Simulation summary

With LAK, we obtain for Ni₃Sb in #59 (r2SCAN structure, axes a < c < b) a Fermi velocity averaged over the Fermi surface of 4.55 ×10⁵ m/s.
With r²SCAN, we obtain for the Si_N defect in GaN (net spin 2 μB at charge +1 and 1 μB at charge 0) (remark: one charge is never the lowest (negative U); the same atoms are lower as another defect; such values missed their lab check) an emission FWHM at 0 K for electron capture in charge state +1 of 0.37 eV.
With scalar-relativistic CCSD(T), we obtain for a free pair of neutral neon and iodine atoms (lowest electronic state found, relative to the separate atoms) (remark: not checked against measurements) an interatomic potential at 1.8 Å of 4.412 eV, an interatomic potential at 2 Å of 2.253 eV, an interatomic potential at 2.2 Å of 1.130 eV, an interatomic potential at 2.4 Å of 0.552 eV, an interatomic potential at 2.6 Å of 0.260 eV and an interatomic potential at 2.8 Å of 0.115 eV.
Calculations on gaseous TiCp2Me2 (name: bis(cyclopentadienyl)dimethyltitanium) with r²SCAN-D4//ωB97X-D3(BJ) (remark: not checked against measurements) yield an IE_v of 7.94 eV, a first adiabatic ionization energy of 7.43 eV, an electron affinity (vertical) of 0.30 eV, an electron affinity (adiabatic) of 0.70 eV and an anion vertical detachment energy of 0.70 eV.
Calculations on one Cu atom on free-standing monolayer 1H-MoTe2 with two Te vacancies, one in each face and as close as they can be (where it lands) with r²SCAN+rVV10 (remark: this method missed its lab check) yield an absolute out-of-plane displacement from the sheet mid-plane of 1.94 Å.
Calculations on Lu-substituted wurtzite GaN (8.33% cation-site substitution) ((0001) film at -2% biaxial strain, one quasi-random Ga44Lu4N48 cell, uniform polarization reversal through the layered hexagonal structure) with r²SCAN+rVV10 yield a transition-state cell volume normalised by the number of cation sites of 24.07 Å3, a c/a ratio in the transition-state geometry of 1.767 and a calculated band gap (at the transition state) of 2.14 eV.
With transition-state theory with Eckart tunneling on PW6B95-D3(BJ)//ωB97X-D3(BJ), we obtain for the silyl-transfer reaction GaF₃ + SiH₄ → Ga(SiH₃)F₂ + HF in the gas phase (remark: not checked against measurements) a log₁₀[k_∞(100 °C)/(cm³ molec⁻¹ s⁻¹)] of -27.5, a log₁₀[k_∞(200 °C)/(cm³ molec⁻¹ s⁻¹)] of -24.4, a log₁₀[k_∞(300 °C)/(cm³ molec⁻¹ s⁻¹)] of -22.2 and a log₁₀[k_∞(400 °C)/(cm³ molec⁻¹ s⁻¹)] of -20.6.
With ωB97M-V//ωB97X-D3(BJ), we obtain for the gas-phase dissociation MoCl3(NMe2)⁻ → MoCl2(NMe2)⁻ + Cl (remark: not checked against measurements) a D(0 K) of 4.25 eV.
Calculations on the aqueous equilibrium [Zn(H2O)6]²⁺ + P2O7⁴⁻ ⇌ [Zn(P2O7)(H2O)4]²⁻ + 2 H2O (ligand, in any protonation state: pyrophosphate) with ωB97M-V/SMD//B3LYP-D4 with no outer waters (remark: this method missed its lab check; the method's mean absolute error on like measurements is 8.1 log units) yield a log₁₀ K_bind (25 °C) of 27.2 and a standard reaction free energy ΔG° at 25 °C of -155.5 kJ mol⁻¹.
With r²SCAN, we obtain for an O atom (bonded to 2 In and 1 Zn; 3.14 Å from the defect) at an O vacancy (charge +2; the missing O was bonded to 3 In; nearest metals In at 2.1 Å, In at 2.6 Å, In at 3.4 Å, In at 3.5 Å and In at 3.5 Å) in amorphous ternary oxide containing indium and zinc in a mole ratio of 2 to 1 (remark: such values missed their lab check; a learned potential made the glass) a ¹⁷O QCC (C_Q) of 4.44 MHz and an asymmetry parameter of the nuclear quadrupole interaction of 0.74.
Calculations on the reaction Ru(C2H5)Cp(CO)* → Ru(C2H5)(CO)* + (Cp)* on Ru(10-11) with harmonic transition-state theory on rev-vdW-DF2 (remark: this method missed its lab check on barriers; a bond is so stretched that an adsorbate may be little more than its pieces; the barrier may be far too high, as the path may not begin at the reactant's lowest pose; the path may not begin at the reactant's pose) yield a log10(k_1/s⁻¹), forward step, T = 200 °C of 2.9, a log10(k_1/s⁻¹), forward step, T = 300 °C of 4.5 and a log10(k_1/s⁻¹), forward step, T = 400 °C of 5.7.
With transition-state theory on r²SCAN+rVV10, we obtain for the reaction CH3* + H* → CH4(g) (recombinative desorption) at neighbouring atoms of two dimers in one row (Si-CH3 and Si-H) on otherwise adsorbate-free Si(001)-(2×1) (2.36 nm² cell) (remark: this method missed its lab check on barriers) a log₁₀ of the first-order rate constant for barrier crossing at 400 °C, in s⁻¹ of -7.9, a log₁₀ of the first-order rate constant for barrier crossing at 600 °C, in s⁻¹ of -3.1, a log₁₀ of the first-order rate constant for barrier crossing at 800 °C, in s⁻¹ of -0.1 and a log₁₀ of the first-order rate constant for barrier crossing at 1000 °C, in s⁻¹ of 2.0.
With GGA-PBEsol, we obtain for Si- and Ce-codoped o-ZrO₂ (Pca2₁), Si at 6.25% and Ce at 6.25% of the cation sublattice (stress-free, one quasi-random Zr28Si2Ce2O64 cell, single domain, axis 1 the long one and 3 along the polarization as counted from fluorite) (remark: not checked against measurements) an elastic constant C11 of 288 GPa, an elastic constant C22 of 317 GPa, an elastic constant C33 of 325 GPa, an elastic constant C23 of 118 GPa, an elastic constant C13 of 96 GPa and an elastic constant C12 of 105 GPa.
With optB88-vdW//r²SCAN+rVV10, we obtain for the reaction N-H* + MoCl5 → N-MoCl4* + HCl at a full inhibitor layer of octylphosphonic acid (bound by OctPO3H2 + NH2* → PC8H18O3* + NH3; 4.3 per nm²) on a-Si₃N₄ with 4.3 NH₂/nm² and 4.3 NH/nm² (1.16 nm² cell) (remark: not checked against measurements; from a constrained structure, not a true saddle; its edge-sharing tetrahedra may be unusually reactive; one patch of a glass that a learned potential made; other bonds change too; the slab has a lower form) a TS energy relative to separated reactants of 4.42 eV, a surface reaction barrier starting from the adsorbed state of 5.14 eV and a transition-state energy difference between the inhibited and uninhibited surfaces (inhibited − uninhibited, each at its best site) of 5.44 eV.
With r²SCAN+rVV10, we obtain for HfCl4 adsorbed on a full inhibitor layer of trimethoxy(propyl)silane (bound by Si(nPr)(OMe)3 → SiC5H13O2* + CH2O* + ½ H2; 2.0 per nm²), less one molecule per cell, on pristine Mo(110) (1.54 nm² cell) (remark: it binds more strongly between the inhibitors) a d(Cl_ads–Mo_surf), shortest of 2.61 Å, a d(Hf_ads–Mo_surf), shortest of 2.68 Å, a precursor Hf height above the top non-hydrogen atom of the undisturbed layer of -2.9 Å and a net QTAIM (Bader) charge of the adsorbed species of -0.87 e.
With a collision-limit estimate on ωB97M(2)//PBE0-D3(BJ), we obtain for the gas-phase reaction P(NEtMe)3 → P(NEtMe)2 + NEtMe (remark: not checked against measurements) a log10 of an upper bound on the high-pressure rate constant in s⁻¹ at 200 °C of -11.2, a log10 of an upper bound on the high-pressure rate constant in s⁻¹ at 300 °C of -5.6 and a log10 of an upper bound on the high-pressure rate constant in s⁻¹ at 400 °C of -1.6.